PET-MAD-S 1.6 (machine-learned potential) gives ordered Sn₀.₂Si₀.₈C (I4̄m2, #119) an average volume per atom of 11 Å3/atom. TASK gives Cd4SSe2Te (Pm) a calculated E_g^dir of 1.573 eV. SevenNet-l3i5 (machine-learned potential) gives AlAg₃ (Fm3̄m, #225) a formation enthalpy of 0.0 eV atom⁻¹. DFT (PBEsol) predicts that 2H-AlAuO₂ (under biaxial strain of +0.5% in the (0001) plane) has an average volume per atom of 11 Å3/atom.